HfCuSn (P6_3mc, No. 186)
functional: r²SCAN
real part of the dielectric constant at a wavelength of 633 nm: 4.1
Im(ε) at 633 nm: 18

Zr4Al2S (C2/m)
functional: r²SCAN
real part of the dielectric constant at a wavelength of 633 nm: 2.3
Im(ε) at 633 nm: 19

Ca2Ni2Si (Immm, No. 71)
functional: r²SCAN
real part of the dielectric constant at a wavelength of 633 nm: -2.9
Im(ε) at 633 nm: 13

BaPb2Sb2 (R-3m, No. 166)
functional: r2SCAN+rVV10
real part of the dielectric constant at a wavelength of 633 nm: 22
Im(ε) at 633 nm: 19

La3Ni2Zn2Si4 (Immm, No. 71)
functional: r²SCAN
real part of the dielectric constant at a wavelength of 633 nm: 3.1
Im(ε) at 633 nm: 16

MnGa2Al6 (P-62m)
functional: r²SCAN
real part of the dielectric constant at a wavelength of 633 nm: -19
Im(ε) at 633 nm: 54

Bi (Cmmm)
functional: r2SCAN+rVV10
real part of the dielectric constant at a wavelength of 633 nm: -35
Im(ε) at 633 nm: 4.8

Ru6ZnSi5 (Immm, No. 71)
functional: r²SCAN
real part of the dielectric constant at a wavelength of 633 nm: 8.1
Im(ε) at 633 nm: 7.2

LiAcAgGe2 (I-4m2)
functional: r²SCAN
real part of the dielectric constant at a wavelength of 633 nm: 2.1
Im(ε) at 633 nm: 12

Ac2GeTe (R-3m, No. 166)
functional: r2SCAN+rVV10
real part of the dielectric constant at a wavelength of 633 nm: 5.6
Im(ε) at 633 nm: 7.4

La2Pd6As (C2/m, No. 12)
functional: r²SCAN
real part of the dielectric constant at a wavelength of 633 nm: 1.9
Im(ε) at 633 nm: 16

La2Ni3CuSi4 (P-4m2)
functional: r²SCAN
real part of the dielectric constant at a wavelength of 633 nm: -0.37
Im(ε) at 633 nm: 12

La3RhIrPdSn3 (P-6, No. 174)
functional: r²SCAN
real part of the dielectric constant at a wavelength of 633 nm: 7.7
Im(ε) at 633 nm: 23

Ni3Sn4 (R-3m, No. 166)
functional: r²SCAN
real part of the dielectric constant at a wavelength of 633 nm: 2.2
Im(ε) at 633 nm: 22

LaMo2B6 (Immm, No. 71)
functional: r²SCAN
real part of the dielectric constant at a wavelength of 633 nm: -4.0
Im(ε) at 633 nm: 16

Mg3RuIr2Sn3 (P-62m, No. 189)
functional: r²SCAN
real part of the dielectric constant at a wavelength of 633 nm: -1.9
Im(ε) at 633 nm: 13

TaPd2Cu (I4/mmm, No. 139)
functional: r²SCAN
real part of the dielectric constant at a wavelength of 633 nm: 13
Im(ε) at 633 nm: 22

Hf2Rh2Ag (P4/mbm, No. 127)
functional: r²SCAN
real part of the dielectric constant at a wavelength of 633 nm: 1.2
Im(ε) at 633 nm: 15

Sc2Ni (P-62m, No. 189)
functional: r²SCAN
real part of the dielectric constant at a wavelength of 633 nm: 3.7
Im(ε) at 633 nm: 16

Nb5Te (Cmmm)
functional: r²SCAN
real part of the dielectric constant at a wavelength of 633 nm: -2.6
Im(ε) at 633 nm: 28

Mg2MoRu (P4mm)
functional: r²SCAN
real part of the dielectric constant at a wavelength of 633 nm: 15
Im(ε) at 633 nm: 23

MgTa2Ir2 (P4/mbm, No. 127)
functional: r²SCAN
real part of the dielectric constant at a wavelength of 633 nm: 6.5
Im(ε) at 633 nm: 24

Ba2CaCu2 (P4/mbm, No. 127)
functional: r²SCAN
real part of the dielectric constant at a wavelength of 633 nm: -6.2
Im(ε) at 633 nm: 8.5

YFe3Co2 (P6/mmm)
functional: r²SCAN
real part of the dielectric constant at a wavelength of 633 nm: -1.4
Im(ε) at 633 nm: 21